Simulation summary

Task: estimate the PBEsol on HSE06 geometries result for Be(Al)–Hf(Al) in 2H-AlN (charge -1, spin 1/2, about C1 symmetry, nucleus: Al with 4 N at 1.88 to 1.92 Å, 3.0 Å from the atom with the most spin).
Answer: quadrupole coupling eQVzz/h of ²⁷Al -1.93 MHz and net spin on the atom (in its Voronoi cell) 0.087 electrons